Relaxed structures from a DFT study of CoCp2 adsorbed on 4H-SiC(0001), with one H on each top Si atom

They can include metastable forms and reference structures, such as a clean host or a free molecule. Learned potentials proposed many of the starting structures, and made any amorphous part.

A slab (C58CoH34Si48, net moment 1 μB), relaxed in r2SCAN+rVV10 with the first 36 atoms held:
141
Lattice="10.6518 0 0 -5.3259 9.2248 0 0 0 32" pbc="T T F"
H 0 0 5
H 5.326 0 5
H 2.663 1.537 5
H 7.989 1.537 5
H 0 3.075 5
H 5.326 3.075 5
H -2.663 4.612 5
H 2.663 4.612 5
H 0 6.15 5
H 5.326 6.15 5
H -2.663 7.687 5
H 2.663 7.687 5
C 0 0 6.098
C 5.326 0 6.098
C 2.663 1.537 6.098
C 7.989 1.537 6.098
C 0 3.075 6.098
C 5.326 3.075 6.098
C -2.663 4.612 6.098
C 2.663 4.612 6.098
C 0 6.15 6.098
C 5.326 6.15 6.098
C -2.663 7.687 6.098
C 2.663 7.687 6.098
Si 3.551 0 6.729
Si 8.877 0 6.729
Si 0.888 1.537 6.729
Si 6.213 1.537 6.729
Si -1.775 3.075 6.729
Si 3.551 3.075 6.729
Si 0.888 4.612 6.729
Si 6.213 4.612 6.729
Si -1.775 6.15 6.729
Si 3.551 6.15 6.729
Si -4.438 7.687 6.729
Si 0.888 7.687 6.729
C 3.551 0 8.617
C 8.877 0 8.617
C 0.888 1.537 8.617
C 6.214 1.537 8.617
C -1.775 3.075 8.617
C 3.551 3.075 8.617
C 0.888 4.612 8.617
C 6.214 4.612 8.617
C -1.775 6.15 8.617
C 3.551 6.15 8.617
C -4.438 7.687 8.617
C 0.888 7.687 8.617
Si 0 0 9.246
Si 5.326 0 9.246
Si 2.663 1.537 9.246
Si 7.989 1.537 9.246
Si 0 3.075 9.246
Si 5.326 3.075 9.246
Si -2.663 4.612 9.246
Si 2.663 4.612 9.246
Si 0 6.15 9.246
Si 5.326 6.15 9.246
Si -2.663 7.687 9.246
Si 2.663 7.687 9.246
C 0 0 11.129
C 5.326 0 11.13
C 2.663 1.537 11.129
C 7.989 1.537 11.129
C 0 3.075 11.129
C 5.326 3.075 11.129
C -2.663 4.612 11.129
C 2.663 4.612 11.129
C 0 6.15 11.129
C 5.326 6.15 11.129
C -2.663 7.687 11.129
C 2.663 7.687 11.129
Si 1.775 0 11.763
Si 7.101 0 11.764
Si -0.888 1.538 11.764
Si 4.439 1.537 11.763
Si 1.775 3.075 11.764
Si 7.101 3.075 11.764
Si -0.887 4.612 11.764
Si 4.439 4.612 11.764
Si -3.551 6.15 11.765
Si 1.776 6.15 11.763
Si -0.887 7.687 11.764
Si 4.439 7.687 11.763
C 1.775 0 13.655
C 7.101 0 13.657
C -0.888 1.538 13.657
C 4.438 1.537 13.656
C 1.775 3.075 13.657
C 7.101 3.074 13.654
C -0.887 4.612 13.655
C 4.439 4.612 13.657
C 1.777 6.15 13.655
C -3.551 6.15 13.656
C -0.888 7.686 13.657
C 4.438 7.688 13.656
Si 0 0 14.271
Si 5.325 -0.001 14.271
Si 2.663 1.537 14.271
Si 7.988 1.539 14.272
Si -0.001 3.076 14.273
Si 5.328 3.074 14.273
Si -2.663 4.612 14.278
Si 2.664 4.612 14.271
Si 0.001 6.149 14.273
Si 5.327 6.15 14.273
Si -2.664 7.687 14.273
Si 2.663 7.687 14.271
H 5.325 -0.001 15.763
H 2.663 1.537 15.763
H 7.988 1.539 15.764
H 0.001 3.074 15.764
H 5.326 3.071 15.763
H 2.662 4.613 15.763
H 7.987 4.607 15.76
H 0.009 6.15 15.763
H 5.321 6.151 15.763
H -2.666 7.694 15.762
H 2.664 7.686 15.763
H -5.325 9.223 15.763
H -1.388 6.855 18.129
C 7.264 5.834 18.238
C -1.951 5.936 18.188
H 6.578 6.667 18.205
H 5.912 4.061 18.338
H -0.376 4.367 18.281
C 6.911 4.464 18.285
C -1.421 4.635 18.262
C 8.125 3.728 18.396
H 8.205 2.655 18.498
Co -2.586 5.046 19.97
H 6.537 6.85 21.506
H -1.44 7.165 21.474
C -3.39 6.054 21.586
C -1.958 6.225 21.575
C 8.221 3.99 21.723
H -0.312 4.732 21.679
C -1.368 4.954 21.691
H 8.35 2.919 21.776
H 5.996 4.229 21.784
C 6.975 4.68 21.751

A slab (C58CoH34Si48, net moment 1 μB), relaxed in r2SCAN+rVV10 with the first 36 atoms held:
141
Lattice="10.6518 0 0 -5.3259 9.2248 0 0 0 32" pbc="T T F"
H 0 0 5
H 5.326 0 5
H 2.663 1.537 5
H 7.989 1.537 5
H 0 3.075 5
H 5.326 3.075 5
H -2.663 4.612 5
H 2.663 4.612 5
H 0 6.15 5
H 5.326 6.15 5
H -2.663 7.687 5
H 2.663 7.687 5
C 0 0 6.098
C 5.326 0 6.098
C 2.663 1.537 6.098
C 7.989 1.537 6.098
C 0 3.075 6.098
C 5.326 3.075 6.098
C -2.663 4.612 6.098
C 2.663 4.612 6.098
C 0 6.15 6.098
C 5.326 6.15 6.098
C -2.663 7.687 6.098
C 2.663 7.687 6.098
Si 3.551 0 6.729
Si 8.877 0 6.729
Si 0.888 1.537 6.729
Si 6.213 1.537 6.729
Si -1.775 3.075 6.729
Si 3.551 3.075 6.729
Si 0.888 4.612 6.729
Si 6.213 4.612 6.729
Si -1.775 6.15 6.729
Si 3.551 6.15 6.729
Si -4.438 7.687 6.729
Si 0.888 7.687 6.729
C 3.551 0 8.617
C 8.877 0 8.617
C 0.888 1.537 8.617
C 6.213 1.537 8.617
C -1.775 3.075 8.617
C 3.551 3.075 8.617
C 0.888 4.612 8.617
C 6.214 4.612 8.617
C -1.775 6.15 8.617
C 3.551 6.15 8.617
C -4.438 7.687 8.617
C 0.888 7.687 8.617
Si 0.001 0 9.245
Si 5.326 0 9.245
Si 2.663 1.537 9.246
Si 7.989 1.538 9.245
Si 0 3.075 9.245
Si 5.326 3.075 9.246
Si -2.663 4.612 9.245
Si 2.663 4.612 9.246
Si 0.001 6.15 9.246
Si 5.326 6.149 9.246
Si -2.663 7.687 9.246
Si 2.663 7.687 9.245
C 0 0 11.129
C 5.326 0 11.129
C 2.663 1.538 11.13
C 7.989 1.538 11.128
C 0 3.075 11.13
C 5.326 3.075 11.129
C -2.663 4.612 11.13
C 2.663 4.612 11.13
C 0 6.15 11.13
C 5.326 6.15 11.13
C -2.663 7.687 11.13
C 2.663 7.687 11.129
Si 1.776 0 11.762
Si 7.102 0 11.76
Si -0.888 1.537 11.762
Si 4.438 1.538 11.763
Si 1.776 3.075 11.763
Si 7.101 3.074 11.761
Si -0.888 4.613 11.762
Si 4.438 4.612 11.763
Si 1.776 6.15 11.762
Si -3.55 6.15 11.763
Si -0.888 7.687 11.763
Si 4.439 7.687 11.763
C 1.775 0 13.656
C 7.102 0.001 13.653
C -0.888 1.537 13.655
C 4.438 1.538 13.656
C 1.775 3.075 13.657
C 7.101 3.074 13.654
C -0.887 4.613 13.656
C 4.438 4.612 13.657
C -3.551 6.149 13.657
C 1.775 6.15 13.657
C -0.888 7.688 13.657
C 4.439 7.687 13.656
Si 0 0 14.273
Si 5.327 0.001 14.267
Si 2.663 1.537 14.274
Si 7.989 1.538 14.27
Si -0.001 3.074 14.268
Si 5.326 3.075 14.273
Si 2.663 4.612 14.273
Si 7.988 4.611 14.267
Si 5.325 6.149 14.274
Si 0 6.15 14.273
Si -2.664 7.688 14.272
Si 2.663 7.689 14.267
H -0.001 0.001 15.764
H 5.335 0.005 15.758
H 2.663 1.537 15.765
H 7.988 1.537 15.761
H -0.007 3.069 15.759
H 5.327 3.075 15.764
H 2.663 4.612 15.764
H 7.988 4.603 15.759
H -0.002 6.15 15.766
H 5.325 6.15 15.766
H -2.665 7.688 15.762
H 2.664 7.699 15.758
H 2.065 6.492 17.614
H -0.814 8.154 17.61
H 0.725 4.157 17.68
H -2.158 5.821 17.666
C 1.067 4.707 18.544
C 1.784 5.957 18.508
C -1.859 6.392 18.532
C -1.139 7.641 18.502
Co -0.029 6.195 19.49
C 2.049 6.353 19.835
C -0.94 8.069 19.83
C 0.891 4.337 19.892
C -2.099 6.053 19.879
H 2.548 7.257 20.146
H -0.412 8.956 20.145
H -2.593 5.164 20.238
H 0.37 3.465 20.255
C 1.423 5.396 20.693
C -1.458 7.046 20.684
H 1.406 5.436 21.772
H -1.422 7.052 21.763

A slab (C58CoH34Si48, net moment 1 μB), relaxed in r2SCAN+rVV10 with the first 36 atoms held:
141
Lattice="10.6518 0 0 -5.3259 9.2248 0 0 0 32" pbc="T T F"
H 0 0 5
H 5.326 0 5
H 2.663 1.537 5
H 7.989 1.537 5
H 0 3.075 5
H 5.326 3.075 5
H -2.663 4.612 5
H 2.663 4.612 5
H 0 6.15 5
H 5.326 6.15 5
H -2.663 7.687 5
H 2.663 7.687 5
C 0 0 6.098
C 5.326 0 6.098
C 2.663 1.537 6.098
C 7.989 1.537 6.098
C 0 3.075 6.098
C 5.326 3.075 6.098
C -2.663 4.612 6.098
C 2.663 4.612 6.098
C 0 6.15 6.098
C 5.326 6.15 6.098
C -2.663 7.687 6.098
C 2.663 7.687 6.098
Si 3.551 0 6.729
Si 8.877 0 6.729
Si 0.888 1.537 6.729
Si 6.213 1.537 6.729
Si -1.775 3.075 6.729
Si 3.551 3.075 6.729
Si 0.888 4.612 6.729
Si 6.213 4.612 6.729
Si -1.775 6.15 6.729
Si 3.551 6.15 6.729
Si -4.438 7.687 6.729
Si 0.888 7.687 6.729
C 3.551 0 8.617
C 8.877 0 8.617
C 0.888 1.537 8.617
C 6.214 1.537 8.617
C -1.775 3.075 8.617
C 3.551 3.075 8.617
C 0.888 4.612 8.617
C 6.214 4.612 8.617
C -1.775 6.15 8.617
C 3.551 6.15 8.617
C -4.438 7.687 8.617
C 0.888 7.687 8.617
Si 0 -0.001 9.246
Si 5.326 0 9.246
Si 2.664 1.537 9.246
Si 7.989 1.537 9.245
Si 0 3.075 9.245
Si 5.326 3.074 9.246
Si -2.662 4.612 9.245
Si 2.663 4.612 9.245
Si 0 6.149 9.245
Si 5.326 6.15 9.246
Si -2.663 7.687 9.245
Si 2.664 7.687 9.246
C 0.001 -0.001 11.129
C 5.327 0 11.13
C 2.664 1.537 11.129
C 7.989 1.537 11.129
C 0.001 3.074 11.129
C 5.326 3.075 11.13
C -2.663 4.612 11.129
C 2.664 4.612 11.13
C 0.001 6.15 11.129
C 5.326 6.149 11.13
C -2.662 7.687 11.13
C 2.664 7.687 11.13
Si 1.775 0.001 11.762
Si 7.102 -0.001 11.764
Si -0.887 1.536 11.762
Si 4.439 1.537 11.762
Si 1.776 3.074 11.762
Si 7.101 3.075 11.762
Si -0.887 4.612 11.76
Si 4.439 4.612 11.764
Si -3.55 6.149 11.762
Si 1.776 6.15 11.762
Si -0.886 7.687 11.762
Si 4.439 7.687 11.763
C 1.776 0 13.654
C 7.102 0 13.658
C -0.887 1.536 13.655
C 4.439 1.537 13.657
C 1.777 3.074 13.655
C 7.102 3.075 13.656
C -0.886 4.611 13.653
C 4.439 4.612 13.658
C -3.55 6.149 13.656
C 1.776 6.149 13.655
C -0.887 7.687 13.656
C 4.439 7.687 13.657
Si 0.001 0 14.274
Si 5.327 -0.001 14.271
Si 2.663 1.537 14.274
Si 7.99 1.538 14.271
Si 0.001 3.074 14.268
Si 5.327 3.074 14.272
Si -2.661 4.612 14.269
Si 2.663 4.612 14.27
Si 0 6.148 14.268
Si 5.327 6.149 14.271
Si -2.663 7.688 14.27
Si 2.664 7.686 14.272
H 0.002 0.001 15.765
H 2.663 1.536 15.765
H 7.991 1.541 15.763
H 0.005 3.07 15.758
H 5.33 3.075 15.764
H -2.657 4.61 15.761
H 2.661 4.612 15.763
H -0.001 6.144 15.76
H 5.329 6.148 15.764
H -2.668 7.695 15.759
H 2.662 7.684 15.764
H 0.001 9.224 15.763
H 0.751 4.581 17.615
H -3.276 6.147 17.642
H -0.955 7.51 17.598
H -1.56 3.203 17.697
C -0.981 3.539 18.544
C 0.224 4.262 18.501
C -2.723 6.501 18.497
C -1.507 7.209 18.475
Co -1.23 5.4 19.489
C -1.098 7.427 19.839
C -1.352 3.398 19.925
C 0.613 4.552 19.857
C -3.055 6.256 19.873
H 1.49 5.109 20.149
H -0.196 7.934 20.145
H 6.732 5.712 20.219
H 8.406 2.909 20.284
C -0.32 3.947 20.734
C -2.096 6.907 20.699
H -0.308 3.991 21.812
H -2.077 6.907 21.777

A slab (C58CoH34Si48, net moment 1 μB), relaxed in r2SCAN+rVV10 with the first 36 atoms held:
141
Lattice="10.6518 0 0 -5.3259 9.2248 0 0 0 32" pbc="T T F"
H 0 0 5
H 5.326 0 5
H 2.663 1.537 5
H 7.989 1.537 5
H 0 3.075 5
H 5.326 3.075 5
H -2.663 4.612 5
H 2.663 4.612 5
H 0 6.15 5
H 5.326 6.15 5
H -2.663 7.687 5
H 2.663 7.687 5
C 0 0 6.098
C 5.326 0 6.098
C 2.663 1.537 6.098
C 7.989 1.537 6.098
C 0 3.075 6.098
C 5.326 3.075 6.098
C -2.663 4.612 6.098
C 2.663 4.612 6.098
C 0 6.15 6.098
C 5.326 6.15 6.098
C -2.663 7.687 6.098
C 2.663 7.687 6.098
Si 3.551 0 6.729
Si 8.877 0 6.729
Si 0.888 1.537 6.729
Si 6.213 1.537 6.729
Si -1.775 3.075 6.729
Si 3.551 3.075 6.729
Si 0.888 4.612 6.729
Si 6.213 4.612 6.729
Si -1.775 6.15 6.729
Si 3.551 6.15 6.729
Si -4.438 7.687 6.729
Si 0.888 7.687 6.729
C 3.551 0 8.617
C 8.877 0 8.617
C 0.888 1.537 8.617
C 6.214 1.537 8.617
C -1.775 3.075 8.617
C 3.551 3.075 8.617
C 0.888 4.612 8.617
C 6.214 4.612 8.617
C -1.775 6.15 8.617
C 3.551 6.15 8.617
C -4.438 7.687 8.617
C 0.888 7.687 8.617
Si 0 0 9.246
Si 5.326 0 9.246
Si 2.663 1.537 9.246
Si 7.989 1.537 9.246
Si 0 3.075 9.246
Si 5.326 3.075 9.246
Si -2.663 4.612 9.246
Si 2.663 4.612 9.246
Si 0 6.15 9.246
Si 5.326 6.15 9.246
Si -2.663 7.687 9.246
Si 2.663 7.687 9.246
C 0 0 11.129
C 5.326 0 11.13
C 2.663 1.537 11.129
C 7.989 1.537 11.129
C 0 3.075 11.129
C 5.326 3.075 11.129
C -2.663 4.612 11.129
C 2.663 4.612 11.13
C 0 6.15 11.129
C 5.326 6.149 11.129
C -2.663 7.687 11.129
C 2.663 7.687 11.129
Si 1.776 0 11.764
Si 7.101 0 11.765
Si -0.888 1.537 11.764
Si 4.438 1.537 11.764
Si 1.775 3.075 11.764
Si 7.101 3.075 11.764
Si -0.888 4.612 11.763
Si 4.438 4.612 11.764
Si -3.551 6.149 11.763
Si 1.775 6.15 11.764
Si -0.888 7.687 11.765
Si 4.438 7.687 11.763
C 1.776 0 13.657
C 7.101 0 13.655
C -0.888 1.537 13.657
C 4.438 1.538 13.654
C 1.775 3.075 13.656
C 7.101 3.074 13.658
C -0.888 4.611 13.655
C 4.438 4.612 13.658
C -3.551 6.149 13.655
C 1.775 6.15 13.657
C -0.888 7.686 13.657
C 4.439 7.687 13.655
Si 0.001 -0.001 14.271
Si 5.325 0 14.279
Si 2.664 1.538 14.273
Si 7.988 1.536 14.273
Si 0 3.075 14.271
Si 5.325 3.073 14.273
Si -2.663 4.612 14.27
Si 2.662 4.613 14.271
Si -0.001 6.15 14.272
Si 5.326 6.15 14.271
Si -2.663 7.687 14.274
Si 2.663 7.688 14.273
H 5.324 0.006 15.761
H 2.663 1.542 15.764
H 7.989 1.537 15.764
H 0 3.076 15.763
H 5.325 3.072 15.764
H -2.661 4.615 15.763
H 2.662 4.613 15.764
H -0.001 6.141 15.762
H 5.327 6.151 15.763
H -2.67 7.684 15.764
H 2.671 7.688 15.763
H -5.326 9.224 15.763
H -1.324 6.964 18.138
H 1.366 7.102 18.115
C -0.743 7.872 18.203
C 0.695 7.944 18.179
C 6.385 0.072 18.3
H 3.021 0.242 18.294
C -1.263 9.19 18.261
H 7.388 0.464 18.353
C 5.173 0.839 18.416
H 5.121 1.911 18.54
Co -0.086 8.712 19.965
H -1.32 6.64 21.41
H 1.37 6.78 21.466
C -0.743 7.544 21.529
C 0.695 7.615 21.571
H 7.381 0.141 21.735
C 5.165 0.512 21.746
C -1.267 8.846 21.724
C 1.054 8.966 21.713
H -2.31 9.121 21.737
H 5.109 1.587 21.826

A slab (C58CoH34Si48, net moment 1 μB), relaxed in r2SCAN+rVV10 with the first 36 atoms held:
141
Lattice="10.6518 0 0 -5.3259 9.2248 0 0 0 32" pbc="T T F"
H 0 0 5
H 5.326 0 5
H 2.663 1.537 5
H 7.989 1.537 5
H 0 3.075 5
H 5.326 3.075 5
H -2.663 4.612 5
H 2.663 4.612 5
H 0 6.15 5
H 5.326 6.15 5
H -2.663 7.687 5
H 2.663 7.687 5
C 0 0 6.098
C 5.326 0 6.098
C 2.663 1.537 6.098
C 7.989 1.537 6.098
C 0 3.075 6.098
C 5.326 3.075 6.098
C -2.663 4.612 6.098
C 2.663 4.612 6.098
C 0 6.15 6.098
C 5.326 6.15 6.098
C -2.663 7.687 6.098
C 2.663 7.687 6.098
Si 3.551 0 6.729
Si 8.877 0 6.729
Si 0.888 1.537 6.729
Si 6.213 1.537 6.729
Si -1.775 3.075 6.729
Si 3.551 3.075 6.729
Si 0.888 4.612 6.729
Si 6.213 4.612 6.729
Si -1.775 6.15 6.729
Si 3.551 6.15 6.729
Si -4.438 7.687 6.729
Si 0.888 7.687 6.729
C 3.551 0 8.617
C 8.877 0 8.617
C 0.888 1.537 8.617
C 6.214 1.537 8.617
C -1.775 3.075 8.617
C 3.551 3.075 8.617
C 0.888 4.612 8.617
C 6.214 4.612 8.617
C -1.775 6.15 8.617
C 3.551 6.15 8.617
C -4.438 7.687 8.617
C 0.888 7.687 8.617
Si 0 0 9.245
Si 5.327 0 9.246
Si 2.663 1.538 9.246
Si 7.989 1.537 9.246
Si 0.001 3.075 9.246
Si 5.326 3.075 9.245
Si -2.663 4.613 9.245
Si 2.663 4.612 9.245
Si 0 6.15 9.245
Si 5.327 6.15 9.245
Si -2.663 7.687 9.246
Si 2.663 7.688 9.245
C 0 0 11.13
C 5.326 0 11.13
C 2.663 1.537 11.13
C 7.989 1.537 11.129
C 0 3.075 11.13
C 5.326 3.075 11.13
C -2.663 4.612 11.129
C 2.663 4.612 11.129
C 0 6.15 11.13
C 5.326 6.15 11.128
C -2.663 7.687 11.13
C 2.663 7.687 11.129
Si 1.776 0 11.762
Si 7.102 0 11.762
Si -0.888 1.538 11.763
Si 4.438 1.537 11.763
Si 1.775 3.075 11.761
Si 7.103 3.075 11.762
Si -0.888 4.612 11.763
Si 4.438 4.613 11.761
Si -3.55 6.149 11.761
Si 1.776 6.15 11.763
Si -0.888 7.688 11.763
Si 4.438 7.686 11.762
C 1.776 0 13.656
C 7.102 0 13.656
C -0.888 1.537 13.657
C 4.439 1.538 13.657
C 1.776 3.075 13.656
C 7.102 3.075 13.656
C -0.888 4.612 13.656
C 4.439 4.613 13.653
C -3.551 6.149 13.654
C 1.775 6.15 13.656
C -0.888 7.687 13.657
C 4.438 7.686 13.654
Si 5.327 0 14.272
Si 2.663 1.538 14.272
Si 7.989 1.537 14.273
Si 0 3.075 14.272
Si 5.327 3.076 14.267
Si -2.663 4.612 14.272
Si 2.664 4.613 14.267
Si 0 6.149 14.274
Si 5.326 6.15 14.27
Si -2.664 7.686 14.267
Si 2.663 7.687 14.272
Si 5.325 9.223 14.267
H 2.661 1.538 15.765
H 7.988 1.538 15.765
H -0.001 3.075 15.762
H 5.328 3.087 15.758
H -2.663 4.613 15.763
H 2.672 4.618 15.758
H 0 6.149 15.766
H 5.325 6.149 15.761
H -2.67 7.682 15.759
H 2.665 7.687 15.763
H 0.002 9.224 15.763
H 5.323 9.215 15.758
H 0.574 1.144 17.638
H 4.774 1.877 17.615
H 1.859 3.512 17.606
H -1.869 8.753 17.675
C 3.786 0.084 18.541
C 4.495 1.338 18.507
C 0.851 1.718 18.509
C 1.534 2.987 18.491
Co 2.666 1.546 19.482
C 4.733 1.741 19.835
C 1.724 3.4 19.824
C 0.591 1.369 19.854
C -1.708 8.925 19.89
H 0.108 0.469 20.2
H 5.214 2.653 20.152
H 2.233 4.292 20.152
H -2.216 8.043 20.247
C 4.123 0.766 20.692
C 1.207 2.363 20.67
H 1.234 2.365 21.749
H 4.102 0.807 21.771
